Computed values

When Sr3ZrOsO7 in I4mm is calculated with PBEsol, the energy of formation is -2.6 eV/atom.

When ThPd4Al8 in I4/mmm is calculated with PBEsol, the energy of formation is -0.7 eV/atom.

We ran revPBE on Ni₃Pt in No. 225 and found that its energy of formation is 0.0 eV/atom.

We ran PBE on ZrMoN2 in P-3m1 and found that its energy of formation is -0.8 eV/atom.

When Zn₂Al₃InSe₈ in No. 5 is calculated with PBEsol, the energy of formation is -0.7 eV/atom.

We ran PBEsol on NbCo₂Ni in No. 123 and found that its energy of formation is -0.3 eV/atom.

We ran PBE on Cd₆S₂Se₃Te in No. 156 (remark: doubtful: it includes the strain energy of another functional's geometry) and found that its energy of formation is -0.5 eV/atom.

When NaLiTa₂O₆ in No. 146 is calculated with PBE (remark: doubtful: it includes the strain energy of another functional's geometry), the energy of formation is -2.6 eV/atom.

We ran PBE+D3(BJ) on LiGaSSe in No. 156 and found that its energy of formation is -0.7 eV/atom.

When Ru₂IrNi₂Al₅ in No. 99 is calculated with MACE-MPA-0 (machine-learned potential), the energy of formation is -0.7 eV/atom.

In the lab, AgGaSe2 (I-42d) shows a formation enthalpy of -239.4 kJ/mol (298 K, EMF). We ran PBE on AgGaSe2 in P3m1 and found that its energy of formation is -0.3 eV/atom.

We ran r²SCAN on AlBN2 in R3m and found that its energy of formation is -1.1 eV/atom.

We ran SevenNet-0 (machine-learned potential) on spinel CdIn₂O₄ in No. 227 and found that its energy of formation is -1.5 eV/atom.

Experiment gives TiO2 (phase not stated) a formation enthalpy of -218 kcal/mol, or -3.151 eV/atom (298 K). We ran r²SCAN on TiO₂ in No. 137 and found that its energy of formation is -3.2 eV/atom.

We ran PBEsol on TaNbC in No. 156 and found that its energy of formation is -0.6 eV/atom.

When ordered MgS₀.₂Te₀.₈ in No. 160 is calculated with PBE, the energy of formation is -0.9 eV/atom.

We ran PBE on HfNbAlC in No. 187 (remark: doubtful: it includes the strain energy of another functional's geometry) and found that its energy of formation is -0.6 eV/atom.

When CuInSn in No. 107 is calculated with LDA, the energy of formation is 0.1 eV/atom.

We ran LDA on Sr₂ZrHfO₆ in No. 124 (remark: doubtful: it includes the strain energy of another functional's geometry) and found that its energy of formation is -3.9 eV/atom.

When La2YAl3O9 in P4/mmm is calculated with LAK (remark: doubtful: it includes the strain energy of another functional's geometry), the energy of formation is -3.6 eV/atom.

We ran LDA on Hf₄TiTa₅Si₆ in No. 143 (remark: doubtful: it includes the strain energy of another functional's geometry) and found that its energy of formation is -0.7 eV/atom.

Measurements on VO2 (P42/mnm) find a formation enthalpy of -713 kJ/mol (tetragonal). When rutile VO₂ is calculated with WC (remark: doubtful: it includes the strain energy of another functional's geometry), the energy of formation is -2.4 eV/atom.

When Cs₂OsBr₆ in No. 225 is calculated with MACE-MPA-0 (machine-learned potential), the energy of formation is -1.1 eV/atom.

We ran PET-OMAD-S (machine-learned potential) on Pb₃ZnSe₄ in No. 156 and found that its energy of formation is -0.4 eV/atom.